Computed values

With r²SCAN, we obtain for ZrAl4Mg2SiN8 in P1 (substrate: AlN(0001)) an ε_misfit on AlN(0001) (best simple lattice match) of 4.5 % and a minimal coincident interface area (MCIA) with AlN(0001) at 2% tolerance of 176 Å².